Computed values

Compound, Space group, System, Functional, Remark, ΔEf [eV/atom], experiment
Pd4CaBaAs4, I4/mmm, -, LAK, doubtful: it includes the strain energy of another functional's geometry, -0.70, -
GaAlIn2O6, Cm, -, LAK, doubtful: it includes the strain energy of another functional's geometry, -2.39, -
Sc4SeTe2S3, -, sheet, r²SCAN, doubtful: it includes the strain energy of another functional's geometry, -1.67, -
Ta2AsP, P-6m2, -, PET-MAD-S 1.6 (machine-learned potential), -, -0.82, -
Au3Ga2Ba, P-3m1, -, r²SCAN, -, -0.51, -
VNiP, F-43m, -, GGA-PBE, doubtful: it includes the strain energy of another functional's geometry, -0.30, -
Pb3BaS2O10, Cm, -, SevenNet-l3i5 (machine-learned potential), -, -1.66, -
InSc2N3, I4/mmm, -, GGA-PBE, -, -1.12, -
Y2BNBr2, Cm, "ultrathin sheet, 1 layer", PBE+D3(BJ), -, -1.46, -
Ag2CS3, Cmc2_1, -, DFT-LDA, doubtful: it includes the strain energy of another functional's geometry, 0.13, -
Ga2Al3As3Sb2, Cm, -, PET-OMAD-S (machine-learned potential), -, -0.24, -
Zr3Al, Pm-3m, -, GGA-PBEsol, doubtful: it includes the strain energy of another functional's geometry, -0.31, -
Bi5Sb3Te3Se3, Cm, -, GGA-PBE, -, -0.17, -
Ta2O5, Pbam, -, revPBE, doubtful: it includes the strain energy of another functional's geometry, -2.68, "Ta2O5 (β): formation enthalpy = -3.029 eV/atom (powder, 298.15 K, combustion bomb calorimetry)"
Mg2SrBa3P3Cl3, Cm, -, SevenNet-0 (machine-learned potential), -, -1.44, -
MoW3P4Br4, -, sheet, SevenNet-0+D3(BJ) (machine-learned potential), -, -0.37, -
NbTa5C6, P2/m, -, GGA-PBEsol, -, -0.67, -
Ga2In2PAs2Sb, Pmm2, -, r²SCAN, doubtful: it includes the strain energy of another functional's geometry, -0.33, -
GaIn5AsN5, Cm, -, MACE-MPA-0 (machine-learned potential), -, 0.03, -
In4AlAs5, R3m, -, PET-MAD-S 1.6 (machine-learned potential), -, -0.41, -
ordered Zr0.5Hf0.5O2, I4_1/a, -, GGA-PBEsol, -, -3.59, -
Sr2N, R-3m, -, GGA-PBE, doubtful: it includes the strain energy of another functional's geometry, -0.55, -
SnTaSe4, P2/m, "ultrathin sheet, 1 layer", PBE+D3(BJ), -, -0.43, -
ordered WSe1.25Te0.75, P3m1, -, GGA-PBE, doubtful: it includes the strain energy of another functional's geometry, -0.28, -
TiZrCa2O6, Fm-3m, -, SevenNet-0 (machine-learned potential), -, -3.10, -
ordered Si0.25Ge0.75O2, P3m1, -, r²SCAN+D3(BJ), -, -1.95, -
Sn3Se2S4, P-1, -, PBE+D3(BJ), -, -0.48, -
Ag6LiNaI8, F-43m, -, PBE+D3, doubtful: it includes the strain energy of another functional's geometry, -0.65, -
TiScBi2O6, R3, -, SevenNet-0 (machine-learned potential), -, -2.25, -
As2Sb2SeTe4S, -, ultrathin sheet, GGA-PBEsol, -, -0.05, -
beta-quartz SiO2, -, -, revPBE, doubtful: it includes the strain energy of another functional's geometry, -2.53, "SiO2 (α-quartz, P3221): formation enthalpy = -910.7 kJ/mol (298 K)"
Ti2ZrHfSi4Ge4, P2, -, GGA-PBEsol, -, -0.57, -